DFT results

Calculations on a CaCd₂Sb₂(0001) [P3̄m1]/RaF₂(111) [Fm3̄m] junction with r²SCAN+rVV10 yield an interfacial work of separation of 0.70 J m⁻², a shortest interfacial contact distance of 2.33 Å and an interfacial dipole shift of 1.14 eV. With r²SCAN+rVV10, we obtain for Zn(0001) on MgF2(110) (rutile structure) (remark: this method failed a lab check: a work of adhesion's change between two substrates) an interfacial work of separation of 0.38 J m⁻², a work of adhesion (lesser of the work of separation and twice the metal surface energy) of 0.38 J m⁻² and a Young contact angle θY of 110 °. Calculations on a NbIr(101) [P4/mmm]/GeO₂(110) [P4₂/mnm] junction with r²SCAN+rVV10 (remark: this method failed a lab check: work of separation) yield an interfacial work of separation of 1.95 J m⁻². With r²SCAN+rVV10, we obtain for Fd-3m ScNi2(111) on P-3m1 Sc2C(0001) an interfacial work of separation of 3.65 J m⁻², a shortest interfacial contact distance of 2.47 Å and a Φ(ScNi₂) − Φ(Sc₂C) of 0.50 eV. Calculations on a Ta₂N(101̄0) [P3̄1m]/HfS₃(001) [P2₁/m] junction with r²SCAN+rVV10 (remark: this method failed a lab check: work of separation) yield an interfacial work of separation of 2.04 J m⁻². With r²SCAN+rVV10, we obtain for I-42d ZnSnSb2(100) on R-3m CuAlO2(01-12) an interfacial work of separation of 0.38 J m⁻², a shortest interfacial contact distance of 2.80 Å and an interfacial dipole shift of -0.04 eV. Calculations on a ZrPtGe(001) [Pnma]/InN(101̄0) [P6₃mc] junction with r²SCAN+rVV10 (remark: this method failed a lab check: work of separation) yield an interfacial work of separation of 2.16 J m⁻². With r²SCAN+rVV10, we obtain for an InSb(110) [F4̄3m]/YScO₃(001) [Pnma] junction an interfacial work of separation of 0.79 J m⁻², a shortest interfacial contact distance of 2.12 Å and an interfacial dipole shift of 0.82 eV. With r²SCAN+rVV10, we obtain for a TaVO₅(100) [Pnma]/InGaN₂(110) [Pmc2₁] [wurtzite (10-10)] junction an interfacial work of separation of 0.52 J m⁻², a shortest interfacial contact distance of 1.98 Å and an interfacial dipole shift of 0.76 eV. With r²SCAN+rVV10, we obtain for TiN(001) on a Ta-terminated tungsten carbide-type TaN(101̄2) substrate an interfacial work of separation of 2.43 J m⁻², a work of adhesion (lesser of the work of separation and twice the metal surface energy) of 2.43 J m⁻², a Young contact angle θY of 69 ° and a vertical distance across the interface of 2.16 Å. With r²SCAN+rVV10, we obtain for P42/mcm AgTaF6(001) on R-3m B(01-12) an interfacial work of separation of 1.34 J m⁻², a shortest interfacial contact distance of 1.45 Å and an interfacial dipole shift of -0.64 eV. With r²SCAN+rVV10, we obtain for a NdPdBi(110) [F4̄3m]/Si₂CN₄(100) [Aea2] junction an interfacial work of separation of 1.44 J m⁻², a shortest interfacial contact distance of 2.18 Å and an interfacial dipole shift of -1.37 eV.